The (11-20) surface of SrCaNiZn (space group R3m) (8.3 Å film) was studied in MACE-MPA-0 (machine-learned potential), where its surface energy per unit area equals 0.59 J m-2.

Within DFT (r2SCAN), a (101) slab of tetragonal Ir3HfSc2 (space group P4/mmm) (11.9 Å film) is found to have a surface energy per unit area of 2.29 J m-2.

Within DFT (PBEsol), a (101) slab of tetragonal AuNb8 (space group I4/mmm) (9.5 Å film) is found to have a surface energy per unit area of 2.62 J m-2.

The (101) surface of La2Sc4Ge3O2 (space group I4/mmm) (4.2 Å film) was studied in hybrid DFT (HSE06) (remark: doubtful: it includes the strain energy of another functional's geometry), where its surface energy per unit area equals 1.18 J m-2.

Within rVV10, the (001) surface of IrCo (space group I41/amd) (3.7 Å film) (remark: doubtful: it includes the strain energy of another functional's geometry) is found to have a surface energy per unit area of 2.97 J m-2.

A (001) slab of orthorhombic Al2NiSr (space group Cmcm) (10.7 Å film) was studied in hybrid DFT (HSE06) (remark: doubtful: it includes the strain energy of another functional's geometry), where its surface energy per unit area equals 1.23 J m-2.

A (110) slab of wurtzite-stannite ZnAg2GeS4 (10.2 Å film) was studied in r²SCAN+SOC (remark: doubtful: it includes the strain energy of another functional's geometry), where its surface energy per unit area equals 0.25 J m-2.

Within hybrid DFT (HSE06), a (11-20) slab of rhombohedral Ti2CSb (space group R-3m) (9.6 Å film) (remark: doubtful: it includes the strain energy of another functional's geometry) is found to have a surface energy per unit area of 1.71 J m-2.

Within MACE-MPA-0 (machine-learned potential), a (110) slab of tetragonal Fe4RuV5 (space group P4/mmm) (8.1 Å film) is found to have a surface energy per unit area of 2.23 J m-2.

Within HISS+SOC, the (110) surface of CaYPt2 (space group P4/mmm) (12.2 Å film) (remark: doubtful: it includes the strain energy of another functional's geometry) is found to have a surface energy per unit area of 0.99 J m-2.

The (110) surface of MnFeCoPd (space group P4mm) (5.8 Å film) was studied in DFT (PBEsol), where its surface energy per unit area equals 2.19 J m-2.

Within DFT (r2SCAN), a (001) slab of tetragonal Al2Os (space group I4/mmm) (12.4 Å film) is found to have a surface energy per unit area of 2.15 J m-2.